DFT results

| Compound | Case | Method | RPBE energy above the lower-energy polymorph in the attempt's report [meV per atom] |
|---|---|---|---|
| L12 TiAl3 | compare: structure | RPBE against the same structure relaxed again | 34 |